Simulation summary

iron germanide (space group Pnma, No. 62) / r²SCAN+SOC / magnetic anisotropy energy density: 0.81 MJ/m³ / magnetic anisotropy energy (MAE): 0.14 meV per magnetic atom / magnetocrystalline anisotropy field μ₀H_A: 2.4 T / κ (magnetic hardness): 1.19 / theoretical maximum energy product: 144 kJ/m³ / magnetization due to electron spin: 0.85 T [measured: FeGe (B20, P213): saturation moment per atom 0.5 μB (bulk, field-saturated helimagnet)]